Computed values

r2SCAN+rVV10 gives the reaction O-Zr(NEtMe)3* + H2O → O-Zr(NEtMe)2(OH)* + HNEtMe (co-reactant's ligand exchange; following O-H* + Zr(NEtMe)4 → O-Zr(NEtMe)3* + HNEtMe; the grafted Zr is bonded to one O and one OH of the surface) on amorphous InGaZnO<sub>4</sub> with 6.9 OH/nm² (periodic surface cell, 1.16 nm²) (remark: one patch of a glass that a learned potential made) a Zr-O bond length of the newly formed bond in the product of 2.06 Å and a H-O bond length of the newly formed bond in the product of 0.96 Å.
r2SCAN+rVV10 gives the reaction O-H* + ZrCp(NMe2)3 → O-Zr(C5H5)(NMe2)2* + HNMe2 (first ligand exchange) on hydroxylated m-ZrO<sub>2</sub>(001) with 7.5 bridging OH groups per nm² (periodic surface cell, 1.07 nm²) a Zr-O bond length of the newly formed bond in the product of 2.15 Å.
r2SCAN+rVV10 gives the reaction O-H* + ZrCl4 → O-ZrCl3* + HCl on amorphous HfO<sub>2</sub> with 6.7 OH/nm² (simulation cell cross-section 1.19 nm²) (remark: includes a surface proton's move; one patch of a glass that a learned potential made) a length of the new Zr-O bond in the product of 2.16 Å.